Compound, Symmetry, Theory, V/N [Å^3/atom]
Zr2Nb2B3, C2/m, r²SCAN, 15